Simulation summary

We ran DFT-PBE on Hf2ZrTiO8 in Cm and found that its hole mass (harmonic mean over directions) is 3.159 m_e.
When In3Al3P4As2 in Cm is calculated with DFT-PBEsol, the hole mass (harmonic mean over directions) is 0.252 m_e.
When Ba3HfF10 in Pmmm is calculated with DFT-PBE (remark: doubtful), the hole mass (harmonic mean over directions) is 2.485 m_e.
We ran SCAN on Ge3Si3N8 in Pm (+1.5% biaxial (001) strain at constant perpendicular cell length) and found that its hole mass (harmonic mean over directions) is 1.208 m_e.
We ran DFT-r2SCAN on 21R-SiC in R3m and found that its hole mass (harmonic mean over directions) is 0.599 m_e. When SiC (α, P63mc) is measured, the hole mass is 1 m_e (weighted average).
We ran DFT-PBE on Tl2TeCl6 in Fm-3m (+2% uniaxial deformation along [001]) and found that its hole mass (harmonic mean over directions) is 3.788 m_e.
When Mg2GeSnO6 in Cc ((100) biaxial strain, ε = +0.5%) is calculated with DFT-PBE, the hole mass (harmonic mean over directions) is 5.320 m_e, the energy relative to the unstrained cell is 0.179 meV/atom and the mean in-plane stress, positive in tension is 0.679 GPa.
We ran mBJ on Ba3SnTi2O9 in P4/mmm and found that its hole mass (harmonic mean over directions) is 1.520 m_e.
When InGaAlP3 in Cm ((100) biaxial strain, ε = +0.75%) is calculated with DFT-PBE, the hole mass (harmonic mean over directions) is 0.227 m_e, the energy relative to the unstrained cell is 1.138 meV/atom and the mean in-plane stress, positive in tension is 1.124 GPa.
We ran PBE+D3(BJ) on WMo3S6Se2 in P3m1 and found that its hole mass (harmonic mean over directions) is 1.185 m_e.
We ran DFT (LDA) on HfTiSi2O8 in I-4m2 and found that its hole mass (harmonic mean over directions) is 2.102 m_e.
We ran GLLB-SC on PbHgSSe in Pmm2 (remark: doubtful) and found that its hole mass (harmonic mean over directions) is 0.884 m_e.
We ran DFT-PBEsol on GaAlO3 in Cm and found that its hole mass (harmonic mean over directions) is 3.778 m_e.
We ran DFT-r2SCAN on In5BN6 in R3 and found that its hole mass (harmonic mean over directions) is 0.751 m_e.
We ran PW91 on LiBiTe2 in R-3m and found that its hole mass (harmonic mean over directions) is 0.795 m_e and its elastic constant C11 is 63.96 GPa.
When AuLiTe4 in P2/c is calculated with mBJ, the hole mass (harmonic mean over directions) is 0.467 m_e.